Simulation summary

a-GeSe2, one N2 molecule, at the bottleneck of one simulation cell, centered 2.51 Å from the nearest atom of the unperturbed glass, shortest guest–host contact N···Se 3.03 Å
functional: PBE0-D3(BJ) on r²SCAN+rVV10 geometries
remark: not checked against measurements; a learned potential made the glass; the top is approximate, as no saddle converged
gas permeation barrier, taken as the maximum insertion energy along the easiest path through the glass with respect to the free gas: 0.49 eV
migration barrier from the lowest-energy site to the highest saddle point on the most favorable path through the glass: 0.73 eV